Calculated properties

* cubic Co$_{4}$CuNi$_{8}$Zn$_{3}$ in No. 221, double counting: fixed, kelvin: 600: PBEsol+DMFT at 600 K with a fixed double counting magnetic-ion contribution to the states at the poorer edge of the DMFT gap (0 if there is no gap or a wide band sets it) 0.00 %, average long-lived magnetic moment of the Co atoms from DMFT 1.70 μB
* triclinic Ca$_{2}$F$_{3}$PSn in No. 1: r²SCAN density 3.10 g/cm^3, decomposition energy ΔE$_{d}$ (compound minus competing phases) 440 meV/atom, cohesive energy 4.42 eV atom⁻¹
* triclinic Cu$_{2}$O$_{6}$Ru in No. 2: r²SCAN density 5.37 g/cm^3, decomposition energy ΔE$_{d}$ (compound minus competing phases) 66 meV/atom, cohesive energy 4.16 eV atom⁻¹, DOS at E$_{F}$ 0.08 per eV per atom
* Cs4RbAu5 in I4/m: GLLB-SC calculated E$_{g}$ (GLLB-SC) 4.77 eV
* (001) monoclinic Cs$_{3}$GeS$_{3}$Te surface in No. 12: r²SCAN surface energy γ 0.12 J m⁻²
* monoclinic AlLa$_{2}$O$_{6}$Sc in No. 14: r²SCAN V/N 12.1 Å³ per atom
* (10-11) trigonal palladium(II) metaarsenate surface in No. 162: r²SCAN surface energy γ 0.99 J m⁻²
* monoclinic IrO$_{6}$Pt$_{2}$ in No. 14: r²SCAN maximum magnetic moment on an individual atom 0.25 μB, magnetization 0.00 T, Fermi-level spin polarization magnitude 0.00 %, energy change from FM to the most stable non-FM ordering -12 meV per magnetic atom
* orthorhombic CeHgO$_{3}$Rb in No. 44: r²SCAN formation enthalpy -2.29 eV atom⁻¹
* orthorhombic BaO$_{4}$Tm$_{2}$ in No. 62: a fit to the RPA's screening (on r2SCAN's bands) inverse screening length μ 1.40 Å⁻¹
* hexagonal thorium diboride in No. 191: r²SCAN V/N 13.6 Å³ per atom
* orthorhombic Al$_{2}$Li$_{3}$MnNbO$_{7}$ in No. 29: r2SCAN+U E(trial's own order) − E(lowest order found, collinear or not) 0.0 meV per magnetic atom, energy gain of noncollinear order at fixed geometry 0.0 meV per magnetic atom, stabilisation energy of non-collinear magnetic order with respect to the lowest-energy collinear order 0.0 meV per magnetic atom, noncoplanar energy gain ΔE vs. the lowest collinear or coplanar spin arrangement 0.0 meV per magnetic atom, stabilisation of the most favourable collinear or non-collinear magnetic structure with respect to FM 388 meV per magnetic atom, net magnetization after relaxing the spin orientations 0.00 T
* triclinic selenium monoxide in No. 1: r2SCAN+rVV10 density 4.13 g/cm^3, decomposition energy ΔE$_{d}$ (compound minus competing phases) 44 meV/atom, cohesive energy 3.30 eV atom⁻¹
* (110) monoclinic H$_{3}$NaSSe surface in No. 12: r2SCAN+rVV10 surface energy γ 0.12 J m⁻²
* tetragonal Ge$_{3}$In$_{7}$ in No. 139: r²SCAN density 6.67 g/cm^3, decomposition energy ΔE$_{d}$ (compound minus competing phases) 148 meV/atom, cohesive energy 2.70 eV atom⁻¹, DOS at E$_{F}$ 0.40 per eV per atom
* hexagonal MnSb$_{2}$Se$_{5}$ in No. 194: r2SCAN+rVV10 maximum magnetic moment on an individual atom 4.04 μB, magnetization 0.00 T, Fermi-level spin polarization magnitude 0.00 %, energy change from FM to the most stable non-FM ordering -258 meV per magnetic atom